Computed values

HSE06 (partly with r2SCAN force constants) + T-matrix and Boltzmann transport predicts that V on Si's site in 3C-SiC in F-43m (charge +1, no free-carrier scattering, 1e20 defects/cm³) (remark: the same calculation in r2SCAN missed its lab check on dopants that give free carriers; the defect's scattering is probably a little low; from a small supercell, whose images affect the defect strongly) has a mode-averaged phonon-defect scattering rate at ν = 2 THz of 0.16 ns⁻¹, a mode-averaged phonon-defect scattering rate at ν = 3 THz of 0.88 ns⁻¹, a mode-averaged phonon-defect scattering rate at ν = 4 THz of 3.2 ns⁻¹, a mode-averaged phonon-defect scattering rate at ν = 6 THz of 36 ns⁻¹, a mode-averaged phonon-defect scattering rate at ν = 8 THz of 130 ns⁻¹ and a mode-averaged phonon-defect scattering rate at ν = 12 THz of 59 ns⁻¹. r2SCAN with HSE06 band edges gives a N_O center in m-HfO2 (at the 4e position with 3 Hf and 1 O nearest neighbours, average bond length 2.19 Å, under the growth conditions giving the lowest formation energy, Δμ(N) = -1.03 eV, Δμ(O) = -4.13 eV vs. the elemental references) (remark: an unsure finite-size correction; not checked against measurements) an E_form at the VBM (q = +5) of -2.96 eV and an E_form at the VBM (q = +4) of -2.78 eV. HSE06 ΔSCF on r2SCAN geometries gives an In atom (neighbours O at 2.09, 2.14, 2.16, 2.21, 2.22 and 2.22 Å; nearest metal Ga at 3.00 Å) in amorphous InGaZnO4 cooled from the melt at 3 K/ps (defect-free, melt-quenched sample 8) (remark: not checked against measurements; a learned potential made the glass) a ΔBE(In 3d) relative to the In mean in the defect-free film of -0.38 eV. B2GP-PLYP-D3(BJ)//ωB97X-D3(BJ) gives the electron-induced cleavage of a free SnF4(PH3) molecule into neutral SnF4, the PH3⁺ fragment ion and 2 outgoing electrons (remark: not checked against measurements) a thermodynamic threshold energy at 0 K of 10.31 eV. ωB97M-V//ωB97X-D3(BJ) predicts that ion-pair production in the gas phase (e + ZnH(CF3) → ZnH⁺ + CF3⁻ + e) (remark: not checked against measurements) has a thermodynamic threshold energy at 0 K of 9.20 eV. ωB97M-V//ωB97X-D3(BJ) predicts that the gas-phase ligand exchange Ru(EtCp)2 + AlH3 → RuH(EtCp) + AlH2(EtCp) (remark: not checked against measurements) has an enthalpy change from reactants to products at 298 K of 274.7 kJ/mol, a Gibbs free energy change for the reaction at 100 °C and 1 bar of 247.6 kJ/mol, a Gibbs free energy change for the reaction at 200 °C and 1 bar of 240.0 kJ/mol, a Gibbs free energy change for the reaction at 300 °C and 1 bar of 232.3 kJ/mol and a Gibbs free energy change for the reaction at 400 °C and 1 bar of 224.5 kJ/mol. LC-ωPBE-D3(BJ)/SMD//B3LYP-D4 with no outer waters gives the aqueous equilibrium [SiF3(OH)3]²⁻ + HF ⇌ [SiF4(OH)2]²⁻ + H2O (remark: not checked against measurements, and ωB97M-V/SMD's mean absolute error on binding constants is 8.1 log units) a log K at 25 °C of 12.2. transition-state theory on HSE06-D3(BJ)//r2SCAN+rVV10 gives HfCl4 adsorbed on a full inhibitor layer of bis(dimethylamino)dimethylsilane (bound by SiMe2(NMe2)2 + H* → SiC4H12N* + C2H7N; 0.7 per nm²) on SiOCH, modeled as methylated amorphous SiO2 with 2.8 Si-CH3 and 1.4 OH per nm² (1.45 nm² surface unit cell) (remark: not checked against measurements; one patch of a glass that a learned potential made; the slab may have a lower form; with estimated vibrations) an Arrhenius E_des for intact molecular desorption at 250 °C of 0.57 eV, a log10 of the molecular desorption rate constant in s⁻¹ at 150 °C of 9.7, a log10 of the molecular desorption rate constant in s⁻¹ at 250 °C of 11.0 and a log10 of the molecular desorption rate constant in s⁻¹ at 350 °C of 11.9.